Calculated properties

| Compound | Symmetry | System | Theory | Remark | Result | measured |
|---|---|---|---|---|---|---|
| sodium vanadium cobalt phosphide NaVCoP2 | I-4m2 | - | MS-B86bl | doubtful: it includes the strain energy of another functional's geometry | ΔEf -0.5 eV atom⁻¹ | - |
| vanadium dioxide | Pa-3 | on the lattice of SnO2 | DFT-PBEsol | - | net spin moment 0.3 μB per atom | - |
| ZrCaSeO6 | P312 | - | M06 | - | calculated minimum direct band gap 4.890 eV | - |
| intermetallic Nb2Mn3Pd | P63/mmc | - | DFT-HSE06 | - | ΔEf 0.8 eV atom⁻¹ | - |
| intermetallic Co4Au | I4/m | spins ferromagnetic | DFT-PBEsol | - | density of electronic states g(E) within roughly 0.4 eV on either side of the Fermi level 1.058 states/eV per atom; electron spin polarization in an energy window around EF -68.52 %; largest local spin magnetic moment μ_spin 1.639 μ_B | - |
| strontium copper oxide SrCu2O2 | I41/amd | +2.25% uniaxial strain along [110], other dimensions held | DFT-PBEsol | - | calculated energy band gap 1.7 eV | SrCu2O2 (I41/amd): band gap 3.2 eV (p-type) |
| uranium rhenium oxide U3ReO12 | Im-3m | +2.25% biaxial strain in the (110) plane | DFT-PBEsol | - | ρ 6.675 g/cm3; average nearest-neighbor distance ⟨dNN⟩ 1.969 angstrom; shortest Re–neighbor distance in the first coordination shell 1.845 angstrom; out-of-plane strain normal to (110) -2.275 % | - |
| Pb3GeO8 | P2 | -1.5% biaxial strain in the (001) plane | PET-OMat-S (machine-learned potential) | - | V/N 13 Å³/atom | - |
| CrFeH | Pmma | - | GAM | - | density of electronic states g(E) within roughly 0.2 eV on either side of the Fermi level 0.838 states/eV per atom | - |
| BeHg3Te4 | P-4m2 | - | DFT-r2SCAN | - | ΔEf -0.2 eV atom⁻¹ | - |
| chromium titanium niobium nitride Cr2TiNbN4 | P2/m | spins parallel | DFT-r2SCAN | - | density of electronic states g(E) within roughly 0.4 eV on either side of the Fermi level 0.381 states/eV per atom; electron spin polarization in an energy window around EF -2.98 %; largest local spin magnetic moment μ_spin 2.589 μ_B | - |
| C10H6O6 | C2/c | - | evGW0@r²SCAN | - | calculated energy band gap 5.1 eV | - |
| copper zinc oxide Cu2ZnO3 | P-3m1 | - | SCAN | - | density of electronic states g(E) within roughly 0.2 eV on either side of the Fermi level 0.705 states/eV per atom | - |
| TlSe-type GaInSe2 | - | at 1 GPa | DFT-PBEsol | - | V/N 24 Å³/atom | - |
| Si3C2Sn | P3m1 | - | DFT-r2SCAN | - | ΔEf 0.4 eV atom⁻¹ | - |
| intermetallic Zr3V | Cmcm | on the lattice of Nb3V | DFT-PBEsol | - | density of electronic states g(E) within roughly 0.2 eV on either side of the Fermi level 1.302 states/eV per atom | - |
| C10H10Cl2CdN6O2 | P-1 | at 3 GPa | HSE12s | - | calculated energy band gap 3.7 eV | - |
| ScCa2SbO6 | Fm-3m | - | SevenNet-0 (machine-learned potential) | - | lowest zone-center optical phonon frequency (negative if imaginary) -219.5 cm^-1 | - |
| magnesium tungsten nitride MgWN2 | P63/mmc | +1% biaxial strain in the (0001) plane | DFT-r2SCAN | - | harmonic mean of the directional hole effective masses 0.362 m₀; strain energy 4.311 meV atom⁻¹; mean in-plane stress σ∥ (positive = tensile) 7.375 GPa | - |
| TaMnIrNi | Pmmm | - | HSE03 | - | calculated energy band gap 0.0 eV | - |
| AgCu2HfSe4 | I-42m | - | DFT-PBEsol | - | ΔEf -0.4 eV atom⁻¹ | - |
| Al4B3As7 | R3m | - | PET-OMAD-S (machine-learned potential) | - | V/N 19 Å³/atom | - |
| Pt2TiSe3Te3 | P3m1 | on the lattice of HfPt2Se3Te3 | r²SCAN+D3(BJ) | - | elastic constant C33 21.13 GPa; elastic constant C44 17.54 GPa; Voigt-Reuss-Hill Poisson ratio ν_VRH 0.211 | - |
| BaCuPS4 | I-4 | +4.5% biaxial strain in the (001) plane | PET-OMAD-S (machine-learned potential) | - | strain energy 16.53 meV atom⁻¹; mean in-plane stress σ∥ (positive = tensile) 2.485 GPa | - |